Simulation summary

formula  space group  theory  energy of formation [eV per atom]
GdMnOsH6  F-43m  DFT-r2SCAN  -0.34
CuPO2F2  C2/m  r2SCAN+rVV10  -2.06
NaInS2  R-3m  DFT-r2SCAN  -1.11
Th2Sn  I4/mcm  DFT-r2SCAN  -0.51
CeNd2TiO7  Cmc21  DFT-r2SCAN  -3.60
Mo3Se2S4  Amm2  DFT-r2SCAN  -0.89
Li3ReO5  P-1  DFT-r2SCAN  -2.04
KIrTe2  R-3m  r2SCAN+rVV10  -0.62